V2CrMnSi (space group #160); r²SCAN; E_f -0.31 eV/atom
calcium iron arsenide (CaFe2As2) (space group #139); r²SCAN; E_f -0.58 eV/atom
Zr3Zn4Al5 (space group #47); r²SCAN; E_f -0.49 eV/atom
PaFeCo4 (space group #187); OFR2; E_f -0.13 eV/atom
K2LiVO4 (space group #61); r²SCAN; E_f -2.39 eV/atom
Cs6Ni3As2P4 (space group #63); r²SCAN; E_f -0.57 eV/atom
orthorhombic magnesium germanium nitride; HSE; E_f -0.63 eV/atom
Hg2As3P (space group Pm); r²SCAN; E_f 0.05 eV/atom
BeSnSb2 (space group #122); r²SCAN+rVV10; E_f -0.03 eV/atom
LaSm2Th4N7 (space group #166); r²SCAN; E_f -1.74 eV/atom
La2GaGe2 (space group #12); r²SCAN; E_f -0.88 eV/atom
BaNi3P7 (space group #160), without spin polarization; r²SCAN; E_f -0.31 eV/atom
Cs9Pt3In5 (space group P-6m2); r²SCAN; E_f -0.28 eV/atom
MgCo(CO3)2 (space group #148); r²SCAN+U; E_f -1.91 eV/atom
Tl2AgBrCl2 (space group Pnma); r²SCAN; E_f -0.94 eV/atom
magnesium ditelluride (MgTe2) (space group #58); r²SCAN+rVV10; E_f -0.67 eV/atom
strontium ferrate(VI) (SrFeO4) (space group #88); r²SCAN; E_f -1.84 eV/atom
Ga3OCl5 (space group #14); r²SCAN+rVV10; E_f -1.39 eV/atom
PbBiAsS (space group #160); rev-vdW-DF2; E_f -0.28 eV/atom
HgSnAs2 (space group #122); r²SCAN+rVV10; E_f -0.04 eV/atom
L21 ScPt2Sn; r²SCAN; E_f -0.93 eV/atom
Ca4Ta3NbN8 (space group #10); r²SCAN; E_f -1.43 eV/atom
KCo2S2 (space group #139); r²SCAN; E_f -0.74 eV/atom
Rb2MgGeTe4 (space group C2/c); r²SCAN+rVV10; E_f -0.83 eV/atom